When TaNbRu₂ intermetallic (P4/mmm) is calculated with PET-OMat-S (machine-learned potential), the C44 is 68.56 GPa. We ran SevenNet-l3i5 (machine-learned potential) on KO₄Br (I4₁/a) and found that its C44 is 8.25 GPa, its Poisson's ratio from the Hill-averaged bulk and shear moduli is 0.286, its speed of sound (longitudinal, polycrystalline) is 3.055 km s⁻¹, its transverse sound velocity vt of the polycrystalline aggregate is 1.673 km s⁻¹ and its Debye temperature (elastic) is 213.5 K. We ran PET-MAD-S 1.6 (machine-learned potential) on Ga₂Al₂Sb₃As (R3m) and found that its C44 is 28.67 GPa, its maximum phonon frequency at Γ (simulation cell) is 338.6 cm⁻¹, its Poisson's ratio from the Hill-averaged bulk and shear moduli is 0.258, its empirical Vickers hardness estimate is 4.772 GPa, its speed of sound (longitudinal, polycrystalline) is 4.503 km s⁻¹ and its transverse sound velocity vt of the polycrystalline aggregate is 2.571 km s⁻¹. We ran MACE-MPA-0 (machine-learned potential) on ScCuTe₂ (scandium copper telluride) (P3m1) and found that its C44 is 20.56 GPa, its Poisson's ratio from the Hill-averaged bulk and shear moduli is 0.328, its speed of sound (longitudinal, polycrystalline) is 3.885 km s⁻¹, its transverse sound velocity vt of the polycrystalline aggregate is 1.965 km s⁻¹ and its Debye temperature (elastic) is 220.6 K. When ScInO3 (R32) is calculated with DFT (r2SCAN), the C44 is 75.75 GPa, the Poisson's ratio from the Hill-averaged bulk and shear moduli is 0.319, the speed of sound (longitudinal, polycrystalline) is 7.104 km s⁻¹, the transverse sound velocity vt of the polycrystalline aggregate is 3.660 km s⁻¹ and the Debye temperature (elastic) is 529.4 K. We ran MACE-MPA-0 (machine-learned potential) on α-cristobalite GeO₂ (P4₁2₁2) and found that its C44 is 40.77 GPa. We ran PET-OMAD-S+D3(BJ) (machine-learned potential) on In₅Ga₃Te₂Se₂S₄ (P3m1) and found that its C44 is 15.71 GPa and its maximum phonon frequency at Γ (simulation cell) is 288.8 cm⁻¹. We ran DFT (PBEsol) on BaSrBi intermetallic (I4/mmm) (remark: doubtful) and found that its C44 is 12.90 GPa, its Poisson's ratio from the Hill-averaged bulk and shear moduli is 0.248, its speed of sound (longitudinal, polycrystalline) is 2.604 km s⁻¹, its transverse sound velocity vt of the polycrystalline aggregate is 1.507 km s⁻¹ and its Debye temperature (elastic) is 145.8 K.